Simulation summary

Q: What does MACE-MPA-0 (machine-learned potential) give for ScZnInO4 [R3m, #160] (under biaxial strain of +2.25% in the (11-20) plane, other dimensions fixed)?
A: The energy relative to the unstrained structure is 11.72 meV per atom and the mean biaxial stress (tension positive) is 6.099 GPa.

Q: What does DFT-LDA give for Mg2PI [P3m1, #156]?
A: The c13 is 11.42 GPa, the c33 is 37.03 GPa and the c44 is 3.34 GPa.

Task: estimate the DFT-LDA result for Sn2TiNbO6 [P4/mmm] (remark: doubtful: it includes the strain energy of another functional's geometry).
Answer: enthalpy of formation -2.41 eV/atom

Q: What does SevenNet-0 (machine-learned potential) give for BaSrRuO4 [I4mm, #107]?
A: The lowest zone-center optical phonon frequency (negative if imaginary) is 79.41 cm^-1.